Calculated properties

| compound | symmetry | functional | bulk elastic modulus [GPa] | measured |
|---|---|---|---|---|
| SrIn2As2 | P6_3/mmc | PET-OMat, Reuss's bound at 300 K, on a structure that the potential relaxed and DFT didn't | 41 | - |
| cubic tantalum carbide | - | rVV10 | 314 | bulk modulus 283 GPa (rock salt, single crystal, from measured single-crystal elastic constants) |